{"compound": "the aqueous cleavage of the Si-O bond of Si(CH3)3-OSi(OH)3 (a cluster model of a silylated oxide or low-k film) by OH⁻ with N(CH3)4⁺", "system": "3 further explicit waters, etchant at 1 mol/L, its parts already together, associative path", "method": "B3LYP-D4/C-PCM", "remark": "this method missed its lab check", "free energy rise between the two structures that determine the ωB97M-V barrier (25 °C) [kJ mol⁻¹]": 102.9}
{"compound": "the aqueous cleavage of the Y-O bond of YCl2(H2O)-OY(OH)2(H2O) (a cluster model of Y2O3) by OH⁻", "system": "3 further explicit waters, etchant at 1 mol/L, hydrolysis", "method": "B3LYP-D4/C-PCM", "remark": "this method missed its lab check; rough, as its top isn't a saddle; the metal has fewer neighbors than in many solids, so may react far more easily than its film; the metal may hold too few waters; ωB97M-V's barriers on metals are below measured ones; forms with a further bridge, which can be much lower, were left out", "free energy rise between the two structures that determine the ωB97M-V barrier (25 °C) [kJ mol⁻¹]": 45.7}
{"compound": "aqueous Ga(OH)2(H2O)-AsH2 + H3PO4 reaction (Ga–As cleavage, GaAs cluster model)", "system": "pathway with the entering group first bound to the metal, at 1 M etchant with 4 more explicit waters", "method": "B3LYP-D4/C-PCM", "remark": "this method missed its lab check; the metal has fewer neighbors than in many solids, so may react far more easily than its film; the metal may hold too few waters; ωB97M-V's barriers on metals are below measured ones", "free energy rise between the two structures that determine the ωB97M-V barrier (25 °C) [kJ mol⁻¹]": 68.0}
{"compound": "aqueous-phase HF2⁻ attack cleaving the B–O linkage of a B(OH)F-OSi(OH)3 cluster representing borosilicate glass", "system": "3 additional explicit water molecules, 1 M etchant, associative mechanism", "method": "B3LYP-D4/C-PCM", "remark": "this method missed its lab check", "free energy rise between the two structures that determine the ωB97M-V barrier (25 °C) [kJ mol⁻¹]": 60.9}
{"compound": "the aqueous cleavage of the Si-O bond of Si(NH2)3-OSiH3 (a cluster model of silicon oxynitride) by water (helped by H3PO4)", "system": "3 further explicit waters, etchant at 1 mol/L, associative path", "method": "B3LYP-D4/C-PCM", "remark": "this method missed its lab check; probably overstates the barrier, as another protonated group would leave first", "free energy rise between the two structures that determine the ωB97M-V barrier (25 °C) [kJ mol⁻¹]": 95.9}
{"compound": "aqueous cleavage of the Si-O bond of Si(CH3)3-OSi(OH)3 (a cluster model of a silylated oxide or low-k film) by HCl", "system": "3 additional explicit water molecules, 1 M preassociated etchant, direct pathway without adduct formation", "method": "B3LYP-D4/C-PCM", "remark": "this method missed its lab check", "free energy rise between the two structures that determine the ωB97M-V barrier (25 °C) [kJ mol⁻¹]": 100.8}
{"compound": "aqueous cleavage of the Ge-H bond of GeH(GeH3)2-H (a cluster model of germanium) by two HF", "system": "3 additional explicit water molecules, 1 M preassociated etchant, direct pathway without adduct formation", "method": "B3LYP-D4/C-PCM", "remark": "this method missed its lab check; ωB97M-V's barriers for Ge and SiGe are far above those from measured etch rates", "free energy rise between the two structures that determine the ωB97M-V barrier (25 °C) [kJ mol⁻¹]": 137.1}
{"compound": "peracetic acid (PAA) oxidation of the Si–Si bond of the Si model cluster SiH(SiH3)F–SiH3 in aqueous solution", "system": "multistep oxidation in 1 M etchant with 3 extra explicit solvent waters", "method": "B3LYP-D4/C-PCM", "remark": "this method missed its lab check", "free energy rise between the two structures that determine the ωB97M-V barrier (25 °C) [kJ mol⁻¹]": 61.8}
{"compound": "wet chemical oxidation of the Si-Si bond of SiH2(OH)-SiH2OH (Si cluster model) with aqueous H2O2", "system": "multistep oxidation in 1 M etchant with 3 extra explicit solvent waters", "method": "B3LYP-D4/C-PCM", "remark": "this method missed its lab check", "free energy rise between the two structures that determine the ωB97M-V barrier (25 °C) [kJ mol⁻¹]": 75.8}
{"compound": "aqueous cleavage of the Si-Si bond of SiH(OH)-SiH2 in the ring SiH(OH)(SiH2)3 (a cluster model of amorphous silicon) by F⁻", "system": "3 additional explicit water molecules, 1 M etchant, associative mechanism", "method": "B3LYP-D4/C-PCM", "remark": "this method missed its lab check", "free energy rise between the two structures that determine the ωB97M-V barrier (25 °C) [kJ mol⁻¹]": 51.3}
{"compound": "the aqueous cleavage of the Si-O bond of Si(OH)2-O in the ring Si(OH)2O(Si(OH)2O) (a cluster model of strained SiO2) by HF with H3O⁺", "system": "3 further explicit waters, etchant at 1 mol/L, its parts already together, associative path", "method": "B3LYP-D4/C-PCM", "remark": "this method missed its lab check", "free energy rise between the two structures that determine the ωB97M-V barrier (25 °C) [kJ mol⁻¹]": 23.8}
{"compound": "aqueous oxidation of the Si-P bond of SiH2(OH)-PH2 (a cluster model of phosphorus-doped silicon) by HO2⁻", "system": "multistep oxidation in 1 M etchant with 3 extra explicit solvent waters", "method": "B3LYP-D4/C-PCM", "remark": "this method missed its lab check", "free energy rise between the two structures that determine the ωB97M-V barrier (25 °C) [kJ mol⁻¹]": 43.4}